Computed values

Crystal & Symmetry & Functional & Cell volume per atom [Å³ per atom] \\
\hline
YBi$_{3}$O$_{6}$ & Ia$\bar{3}$ & hybrid DFT (HSE06) & 16.4 \\